Simulation summary

Formula	Space group	Case	Theory	Remark	Ionization energy [eV]	expt.
monoclinic GaAlO<sub>3</sub>	C2/m	(100) face, 5.9 Å film	PBEsol	-	7.22	-
gamma-cuprous iodide	-	(110) face, 10.6 Å film	r²SCAN+D3(BJ)	-	4.80	CuI (F-43m): ionisation energy 6 eV (photoemission threshold)
ZrO2	Pca21	(100) surface, 7.9 Å film	PBE	doubtful: the cells may differ in a second way, such as a distortion that only some of them made, so their differences needn't come from the stated change	7.29	-
PbCdSSe	R3m	(11-20) face, 8.1 Å film	PBEsol	-	4.80	-
sodium lanthanum oxide (NaLaO<sub>2</sub>)	R-3m	(11-20) face, 7.3 Å film	PBEsol	-	3.73	-
HfTiO4	Pmn21	(100) surface, 5.8 Å film	PBEsol	-	7.62	-
Janus SnSSe	P3m1	2D form, 5 layers	LDA	doubtful	6.54	-
NaCl-type strontium telluride	-	(110) face, 7.0 Å film	PBEsol	-	3.80	-
yttrium niobate (YNbO<sub>4</sub>)	P2/c	(001) face, 5.3 Å film	HSE06@PBE	-	8.46	-
lithium hexafluorohafnate (Li<sub>2</sub>HfF<sub>6</sub>)	P-31m	(10-10) face, 12.9 Å film	PBEsol	-	8.79	-
ordered Sn<sub>0.5</sub>Ge<sub>0.5</sub>S<sub>0.75</sub>Te<sub>0.25</sub>	Pm	2D form, 2 layers	HSE06@PBE	doubtful	4.73	-
ordered Ge<sub>0.5</sub>Si<sub>0.5</sub>O<sub>2</sub>	P2<sub>1</sub>	(001) face, 14.0 Å film	HSE06@PBE	-	9.48	-